DFT results

crystal & system & theory & result \\
\hline
[Sn(C$_{3}$H$_{2}$O$_{4}$)(OH)]⁻ anion in water & distorted trigonal pyramidal, singlet, ligand bound by 2 carboxyl O; ligand, in any protonation state: malonate & ωB97M-V/SMD//B3LYP-D4 with no outer waters & HOMO energy -9.165 eV; E(LUMO) (may correspond to a diffuse state) 0.847 eV; implicit solvation energy -262.7 kJ/mol; dipole moment about the center of mass 11.85 D \\
aqueous [Au(SO4)(OH)(H2O)2] & square planar, singlet, ligand bound by 1 sulfuryl O; ligand, in any protonation state: sulfate & ωB97M-V/SMD//B3LYP-D4 with no outer waters & HOMO energy -10.421 eV; E(LUMO) (may correspond to a diffuse state) -1.583 eV; implicit solvation energy -251.0 kJ/mol; electric dipole moment (μ) 21.67 D \\